Computed values

When the elementary step SiCl₂* + * → SiCl* + Cl* on Ir(111) is calculated with harmonic transition-state theory on RPBE//rev-vdW-DF2, the log10 of the forward rate constant in s⁻¹ (200 °C) is 10.5, the log10 of the forward rate constant in s⁻¹ (300 °C) is 10.9, the log10 of the forward rate constant in s⁻¹ (400 °C) is 11.2, the log10 of the backward rate constant in s⁻¹ (300 °C, per site at unit coverages) is 9.7 and the log10 of the reaction probability per collision from the gas (300 °C) is 0.0.
When the elementary step CH₂CHCHCH* + * → CHCHCHCH* + H* on Mo(110) is calculated with optB88-vdW//rev-vdW-DF2 (remark: the same calculation in rev-vdW-DF2 missed its lab check), the activation barrier from the adsorbed reactant is 0.33 eV.
We ran DFT (LDA) on Ca:Hf₀.₅Zr₀.₅O₂ in the antipolar Pbca phase, 3.12 cation% Ca, with compensating V_O on 1.56% of O sites (-1% biaxial strain relative to the polar phase's (111) plane, lowest-energy orientation for this phase, one Zr₁₆Hf₁₅CaO₆₃ SQS cell) (remark: not checked against measurements) and found that its shortest edge of the pseudocubic cell is 4.964 Å, its middle edge of the pseudocubic cell is 5.022 Å and its longest edge of the pseudocubic cell is 5.182 Å.
When gaseous AlMe2(nBu) (name: butyldimethylaluminium) is calculated with ωB97M-V//ωB97X-D3(BJ) (remark: the ion is at best metastable), the root-mean-square radius of the extra electron's orbital in the relaxed anion is 2.6 Å.
When an O atom (bonded to 1 In, 1 Ga and 1 Zn; 3.44 Å from the defect) at interstitial H (charge -1; as H on metal; nearest metals In at 1.8 Å, Ga at 1.9 Å, Zn at 3.3 Å, In at 3.4 Å and In at 3.4 Å) in amorphous In-Ga-Zn-O (In:Ga:Zn = 2:2:1) is calculated with LAK on r2SCAN geometries (remark: such values missed their lab check; a learned potential made the glass; usually not the lowest form at this charge; includes a lasting rearrangement of the glass), the quadrupole coupling C_Q of ¹⁷O is 4.94 MHz.
When H₂O* on Rh(211) is calculated with optB88-vdW//rev-vdW-DF2 (remark: the same calculation in rev-vdW-DF2 missed its lab check), the adsorption energy (negative if bound) is -0.65 eV.
When a Mo atom (in CH3Cl3Mo; bonded to C and 3 Cl, and to O of the surface) of the adsorbed product of the step O-MoCl4* + AlMe3 → O-MoMeCl3* + AlMe2Cl (earlier: MoCl5 binds at O-H and loses Cl as HCl) on α-cristobalite SiO₂(101) surface with 4.9 single silanol groups per nm² (adsorbed at an areal density of 0.61/nm²) is calculated with HSE06 ΔSCF on r2SCAN+rVV10 geometries (remark: its lab check passed, but had no case like this; its calibration, in a metal, may not carry over; the product may have lower forms; about the mean of a spin-split line; functionals disagree widely; less sure for a transition metal in a compound), the core-level Mo 3d5/2 binding energy (from the vacuum level of the adsorbate-free surface, calibrated to one measured line) is 238.65 eV.
When the reaction Ru(EtCp)2 → C14H17Ru* + H* (by C-H scission; Ru(EtCp)2 = bis(ethylcyclopentadienyl)ruthenium) at a full inhibitor layer of acetic acid (bound by AcOH + OH* → C2H3O2* + H2O; 5.6 per nm²) on Cu2O(100) with 5.6 bridging OH per nm² (a model of copper's native oxide) (1.43 nm² cell) is calculated with HSE06-D3(BJ)//r2SCAN+rVV10 (remark: not checked against measurements; its electronic state is in doubt; other bonds change too), the reaction energy (from the separated reactants to the adsorbed products) is 2.49 eV.